DFT results

## K2Zr2O5 (Pnna, #52)
r2SCAN shifted to the HSE06 gap results
refractive index along the a axis at 589 nm: 1.92
refractive index along the b axis at 589 nm: 1.88
refractive index n in the crystallographic c direction at λ = 589 nm: 1.89

## Y2OCl3 (C2/m, #12)
r2SCAN+rVV10 shifted to the HSE06 gap results
principal refractive index at 589 nm (3° from a): 1.52
refractive index along the b axis at 589 nm: 2.52
refractive index at 589 nm nearly normal to the ab plane: 2.56

## BaAc2BeS5 (I4/mcm)
r2SCAN shifted to the HSE06 gap results
refractive index perpendicular to the c axis at 589 nm: 2.49
refractive index n in the crystallographic c direction at λ = 589 nm: 2.45

## Rb3La2InO6 (C2/m, #12)
r2SCAN shifted to the HSE06 gap results
n(589 nm, E ⊥ ab): 1.85
refractive index along the a axis at 589 nm: 1.94
refractive index along the b axis at 589 nm: 1.94

## Ce2P3N7 (C2/c, #15)
r2SCAN shifted to the HSE06 gap results
principal refractive index at 589 nm (44° from a): 2.14
principal refractive index at 589 nm (axis inclined 22° to c): 2.17
refractive index along the b axis at 589 nm: 2.28

## La(CO3)F (P-62m)
r2SCAN shifted to the HSE06 gap results
refractive index perpendicular to the c axis at 589 nm: 1.68
refractive index n in the crystallographic c direction at λ = 589 nm: 1.77

## KNpCl5 (C2/c, #15)
r2SCAN+rVV10 shifted to the HSE06 gap results
principal refractive index at 589 nm (axis inclined 13° to c): 1.70
refractive index along the b axis at 589 nm: 1.78
principal refractive index at 589 nm (37° from a): 1.79

## C5H3BrN2S (P21/c, #14)
r2SCAN+rVV10 shifted to the HSE06 gap results
refractive index nearly perpendicular to (100) at a wavelength of 589 nm: 1.71
principal refractive index at 589 nm (axis inclined 7° to c): 2.00
refractive index along the b axis at 589 nm: 2.23

## C2H5N3NaO4PS (P-1, #2)
r2SCAN+rVV10 shifted to the HSE06 gap results
principal refractive index at 589 nm (axis inclined 50° to c): 1.57
RI at 589 nm (vibration direction 27° from b): 1.73
principal refractive index at 589 nm (46° from a): 1.83

## AgSbCl6 (C2/m, #12)
r2SCAN+rVV10 shifted to the HSE06 gap results
refractive index along the b axis at 589 nm: 1.99
principal refractive index at 589 nm (axis inclined 53° to c): 2.05
principal refractive index at 589 nm (35° from a): 2.49

## PaAt4 (C2/m)
r2SCAN+rVV10 shifted to the HSE06 gap results
principal refractive index at 589 nm (axis inclined 15° to c): 2.25
principal refractive index at 589 nm (10° from a): 2.34
refractive index along the b axis at 589 nm: 2.38

## MgHgTe2 (Pmn21)
r2SCAN+rVV10 shifted to the HSE06 gap results
refractive index along the a axis at 589 nm: 3.55
refractive index along the b axis at 589 nm: 3.15
refractive index n in the crystallographic c direction at λ = 589 nm: 3.19

## K3PbMn2F9 (P-3m1)
r2SCAN+U shifted to the HSE06 gap results
refractive index perpendicular to the c axis at 589 nm: 1.55
refractive index n in the crystallographic c direction at λ = 589 nm: 1.56

## Sr2PtTiO6 (I4/m, #87)
r2SCAN shifted to the HSE06 gap results
refractive index perpendicular to the c axis at 589 nm: 2.48
refractive index n in the crystallographic c direction at λ = 589 nm: 2.46

## Cs3La2AcSe6 (C2/m)
r2SCAN+rVV10 shifted to the HSE06 gap results
n(589 nm, E ⊥ ab): 2.26
refractive index along the b axis at 589 nm: 2.37
refractive index along the a axis at 589 nm: 2.37

## C16H12F3NO4 (P-1, #2)
r2SCAN+rVV10 shifted to the HSE06 gap results
principal refractive index at 589 nm (26° from a): 1.55
RI at 589 nm (vibration direction 41° from b): 1.86
principal refractive index at 589 nm (axis inclined 31° to c): 2.56

## Na3Sc2TiTe6 (C2/m)
r2SCAN+rVV10 shifted to the HSE06 gap results
refractive index at 589 nm nearly normal to the ab plane: 2.95
principal refractive index at 589 nm (15° from a): 3.66
RI at 589 nm (vibration direction 16° from b): 3.70

## Ba2GaSe4 (P21/c, #14)
r2SCAN+rVV10 shifted to the HSE06 gap results
refractive index at 589 nm nearly normal to the ab plane: 2.41
principal refractive index at 589 nm (4° from a): 2.48
refractive index along the b axis at 589 nm: 2.58

## RbAuH3 (I4/mmm, #139)
r2SCAN shifted to the HSE06 gap results
refractive index perpendicular to the c axis at 589 nm: 2.45
refractive index n in the crystallographic c direction at λ = 589 nm: 2.12

## Li2NiSnO4 (I-4m2)
r2SCAN+U shifted to the HSE06 gap results
refractive index perpendicular to the c axis at 589 nm: 1.98
refractive index n in the crystallographic c direction at λ = 589 nm: 1.99

## CuCoBr4 (I-4, #82)
r2SCAN+U+rVV10 shifted to the HSE06 gap results
refractive index perpendicular to the c axis at 589 nm: 2.46
refractive index n in the crystallographic c direction at λ = 589 nm: 2.11

## ZnMn4O8 (R-3m, #166)
r2SCAN+U shifted to the HSE06 gap results
refractive index perpendicular to the c axis at 589 nm: 2.87
refractive index n in the crystallographic c direction at λ = 589 nm: 2.14

## BaGaSbS4 (P21/m)
r2SCAN+rVV10 shifted to the HSE06 gap results
refractive index n in the crystallographic c direction at λ = 589 nm: 2.52
refractive index along the b axis at 589 nm: 2.55
refractive index at 589 nm normal to the bc plane: 2.57

## Ag(O2)F (Cmcm)
r2SCAN+rVV10 shifted to the HSE06 gap results
refractive index along the a axis at 589 nm: 2.38
refractive index along the b axis at 589 nm: 2.29
refractive index n in the crystallographic c direction at λ = 589 nm: 2.54

## Ba2RuO2Se2 (C2/m, #12)
r2SCAN shifted to the HSE06 gap results
principal refractive index at 589 nm (20° from a): 2.66
principal refractive index at 589 nm (axis inclined 11° to c): 3.24
refractive index along the b axis at 589 nm: 3.52

## ZnN4H8Cl2 (C2/m)
r2SCAN+rVV10 shifted to the HSE06 gap results
refractive index along the b axis at 589 nm: 1.71
principal refractive index at 589 nm (axis inclined 28° to c): 1.73
principal refractive index at 589 nm (12° from a): 1.79

## CaNi(SO4)2 (C2/m, #12)
r2SCAN+U shifted to the HSE06 gap results
principal refractive index at 589 nm (4° from a): 1.65
refractive index along the b axis at 589 nm: 1.66
refractive index at 589 nm nearly normal to the ab plane: 1.68

## RbCaGeBr5 (C2/c, #15)
r2SCAN+rVV10 shifted to the HSE06 gap results
principal refractive index at 589 nm (axis inclined 20° to c): 1.91
refractive index along the b axis at 589 nm: 1.91
principal refractive index at 589 nm (44° from a): 2.00

## titanite-type CaAlTaO5
r2SCAN shifted to the HSE06 gap results
refractive index along the b axis at 589 nm: 1.90
refractive index at 589 nm normal to the bc plane: 1.91
refractive index n in the crystallographic c direction at λ = 589 nm: 1.91

## C9H5O5Re (P-1, #2)
r2SCAN+rVV10 shifted to the HSE06 gap results
principal refractive index at 589 nm (42° from a): 1.91
principal refractive index at 589 nm (axis inclined 43° to c): 1.94
RI at 589 nm (vibration direction 32° from b): 1.99

## CsAuO2 (Cmcm, #63)
r2SCAN shifted to the HSE06 gap results
refractive index along the a axis at 589 nm: 1.65
refractive index along the b axis at 589 nm: 1.94
refractive index n in the crystallographic c direction at λ = 589 nm: 2.09

## Tl4PbSe3 (P4/ncc, #130)
r2SCAN+rVV10 shifted to the HSE06 gap results
refractive index perpendicular to the c axis at 589 nm: 4.77
refractive index n in the crystallographic c direction at λ = 589 nm: 4.94